Calculated properties

Q: What does r2SCAN+rVV10 give for the reaction Ge2H6(g) + Cl* → GeH3* + GeH3Cl(g) (exchange with a surface group; the two bonds swap partners) at a surface Si atom on Si(001)-2x1:Cl (2.36 nm² supercell) (remark: not checked against measurements)?
A: The adsorption energy prior to reaction, negative for binding is -0.22 eV and the energy change from the separated reactants to the separated products, at the energetically preferred site found is 0.10 eV.

Task: estimate the rev-vdW-DF2//r2SCAN+rVV10 result for the etch step (*O)SiF3 + FNO(g) → *ONO + SiF4(g) (FNO breaking the last Si-O back bond; once the site has reacted with 1 HF) on F/SiO2(0001) (α-quartz, F coverage 9.7 nm⁻²) (cell area 1.44 nm²) (remark: not checked against measurements).
Answer: pre-reaction adsorption energy (negative = favorable) -0.19 eV, energy of reaction for infinitely separated reactants and products -0.21 eV, reaction energy from separated reactants to adsorbed products -0.35 eV and desorption energy E_des of the volatile product 0.14 eV